Computed values

PBEsol ΔSCF on r2SCAN+rVV10 geometries run on Ir(111)-(2×2) with 0.25 ML of O in fcc sites, Br atom (in Br2Si; bonded to Si) of reacted SiBr4 (split into Br2Si (on Ir and O) and 2 × Br (on Ir)), coverage 0.98 per nm² (remark: not checked against measurements; other products may be lower) finished: Br 3d5/2 binding energy shift relative to Br bonded to Si in gas-phase SiBr4 (work function of the adsorbate-free surface added) = -1.85 eV